Computed values

Crystal & Symmetry & System & Functional & Remark & Energy of formation [eV] \\
\hline
RhRuSr2Ge2 & #115 & neutral Rh_Ge defect, 24-atom host supercell, chemical potentials taken from the elemental phases & r2SCAN meta-GGA & - & 2.19 \\
Ga3Al3NAs5 & Pm & neutral Ga-on-Al antisite (next to 1 N), 24-atom cell, from the pure elements & r2SCAN+D3(BJ) & - & 0.68 \\
SnGe10Si & #156 & neutral V_Sn defect, 48-atom host supercell, chemical potentials taken from the elemental phases & HSE06 hybrid DFT & doubtful: it includes the strain energy of another functional's geometry & 2.24 \\
Y6Si2PTe3 & #12 & neutral C_i defect, 36-atom host supercell, chemical potentials taken from the elemental phases & r2SCAN meta-GGA & - & 2.09 \\
In4Ga3P6As & Imm2 & neutral In vacancy (site 2 of 4), 28-atom cell, from the pure elements & MACE-MPA-0 (machine-learned potential) & - & 3.32 \\
Ga6CuSr & #123 & neutral V_Ga defect (next to 2 Cu and 3 Ga), 32-atom host supercell, chemical potentials taken from the elemental phases & r2SCAN meta-GGA & - & 1.11 \\
Sn5Ge6Si5 & P1 & neutral Ge vacancy (site 2 of 6), 32-atom cell, from the pure elements & r2SCAN meta-GGA & doubtful: a label or description may not fit the structure that was computed & 1.58 \\
AlSrSi2 & #164 & neutral V_Sr defect, 32-atom host supercell, chemical potentials taken from the elemental phases & r2SCAN+SOC & - & 3.22 \\
NiRuTa2Si2 & #160 & neutral Si_Ni defect, 24-atom host supercell, chemical potentials taken from the elemental phases & DFT-LDA & doubtful: it includes the strain energy of another functional's geometry & 3.58 \\
Ni2TiSi2 & #139 & neutral V_Ni defect, 25-atom host supercell, chemical potentials taken from the elemental phases & HSE06 hybrid DFT & doubtful: it includes the strain energy of another functional's geometry & 1.32 \\
Sc4Hf3ZrN8 & R-3m & neutral Zr-on-Hf antisite, 32-atom cell, from the pure elements & DFT (PBEsol) & - & 0.04 \\
PdPt8CaSr2 & #12 & neutral Sr_i defect, 36-atom host supercell, chemical potentials taken from the elemental phases & MACE-MPA-0 (machine-learned potential) & - & 1.61 \\
AlGaIn2O6 & #1 & neutral V_O defect (next to 2 Al and 1 In), 30-atom host supercell, chemical potentials taken from the elemental phases & r2SCAN meta-GGA & - & 3.95 \\
TiTa2C3 & #164 & neutral V_C defect (site 3 of 4), 48-atom host supercell, chemical potentials taken from the elemental phases & PET-OMAD-S (machine-learned potential) & - & 0.96 \\
SnCr4Se8 & #166 & neutral V_Cr defect (site 1 of 2), 26-atom host supercell, chemical potentials taken from the elemental phases & MACE-MPA-0 (machine-learned potential) & doubtful & 1.66 \\
Al3GaW3Ge2 & #5 & neutral V_Al defect (next to 3 Ga, 2 Ge and 5 W), 27-atom host supercell, chemical potentials taken from the elemental phases & HSE06 hybrid DFT & doubtful: it includes the strain energy of another functional's geometry & 3.08 \\